First-principles data

PBEsol run on Bi₂Si₃O₉ [P6₃/m], at 2 GPa finished: effective mass of electrons = 0.89 mₑ
SCAN run on PbHgS₂ [P3m1], at 2 GPa (remark: doubtful) finished: effective mass of electrons = 0.36 mₑ
mTASK run on Ga₂AlPAs₂ [P3m1], at 3 GPa (remark: doubtful) finished: effective mass of electrons = 0.22 mₑ
HSE06 run on Cs2AgBr7 [I4/mmm], on the lattice of Rb2AgBr7 finished: effective mass of electrons = 0.33 mₑ
TASK run on BaGaBO₄ [Pnma] finished: effective mass of electrons = 0.49 mₑ
PBEsol run on AlAsSSe₃ [P1] finished: effective mass of electrons = 0.48 mₑ
HSE06 run on Al₅InP₂As₄ [P3m1], uniaxially strained by +1% along [11̄00] finished: effective mass of electrons = 0.33 mₑ
r²SCAN run on MgLi₂SiS₂Se₂ [Pm], ordered Pm structure with 58% unlike-atom pairs finished: effective mass of electrons = 0.44 mₑ
r2SCAN+D3(BJ) run on C10H7F2N3O [P-1], at 2 GPa (remark: doubtful) finished: effective mass of electrons = 9.17 mₑ
r2SCAN+D3(BJ) run on SiCl₄ [I4̄3m], at 0.5 GPa finished: effective mass of electrons = 0.78 mₑ
HSE06+D3(BJ) run on C₅H₅ClIAs [P2₁/m], at 3 GPa (remark: doubtful) finished: effective mass of electrons = 1.29 mₑ
r2SCAN+D3(BJ) run on C₆H₁₄P₄O₄Te₂ [P1̄], +2.4% equibiaxial strain in (001) finished: effective mass of electrons = 0.96 mₑ
r2SCAN+D3(BJ) run on ZrS3 [Cmcm], +1.5% uniaxial strain along [001], other dimensions held finished: effective mass of electrons = 0.82 mₑ
r2SCAN+rVV10 run on C₂H₆Hg [P2₁/c], at 1 GPa finished: effective mass of electrons = 0.81 mₑ
rVV10 run on CH2ClI [Pna21] finished: effective mass of electrons = 1.21 mₑ
PBEsol run on GaB4As3PSb [P1], +1% biaxial strain in the (100) plane (remark: doubtful) finished: effective mass of electrons = 0.30 mₑ
OFR2 run on InAl₃As₂P₂ [P3m1], uniaxially strained by -1% along [112̄0] finished: effective mass of electrons = 0.37 mₑ
LDA run on CSe2 [Pa-3], at 1.5 GPa finished: effective mass of electrons = 1.49 mₑ
HSE06+D3 run on CH₄N₂Se [P4/nmm], at 1 GPa finished: effective mass of electrons = 0.73 mₑ
r²SCAN run on Ag3NbSe2Te2 [Fmm2], on the lattice of K3NbSe2Te2 (remark: doubtful) finished: effective mass of electrons = 0.98 mₑ
PBEsol run on Cs₃K₃H₄F₂ [C2] (remark: doubtful) finished: effective mass of electrons = 0.81 mₑ
r²SCAN run on LaLiCdAs2 [P3m1], +0.75% biaxial strain in the (0001) plane finished: effective mass of electrons = 0.61 mₑ
rev-vdW-DF2 run on SnO [Pmn2₁], sheared by +3.6% between the [001] and [010] axes (remark: doubtful: the differences between the cells may be largely numerical noise or rounding) finished: effective mass of electrons = 0.34 mₑ
GFN1-xTB (tight binding) run on brookite TiO₂ (remark: doubtful) finished: effective mass of electrons = 2.82 mₑ; vs measured: TiO2 (anatase, I41/amd): electron mass 1 m_e (smallest effective mass, slightly oxygen-deficient)
r²SCAN run on CaSc₂O₄ [Pnma] finished: effective mass of electrons = 1.00 mₑ
HSE06 run on Sr₅N₂Se₂ [C2/m], at 4 GPa finished: effective mass of electrons = 0.29 mₑ
rVV10 run on C₇H₆FN₃O₄S₂ [P1] (remark: doubtful: the cell isn't fully relaxed) finished: effective mass of electrons = 5.45 mₑ
HSE06 run on NaLiGaSbS4 [P2/m], on the lattice of NaLiScSbS4 (remark: doubtful) finished: effective mass of electrons = 0.25 mₑ
MS-B86bl run on Cs₄Mg₂Cd₂Sb₃As [Fmm2] finished: effective mass of electrons = 0.18 mₑ
HSE06 run on BaPdSe₂O₆ [C2/c] (remark: doubtful) finished: effective mass of electrons = 2.51 mₑ
r²SCAN run on HfZrPt₂AlBi [I4̄], uniaxially strained by +1% along [001] finished: effective mass of electrons = 0.69 mₑ
HSE06 run on LaTaO₄ [Pbca], -1.2% equibiaxial strain in (001) finished: effective mass of electrons = 0.53 mₑ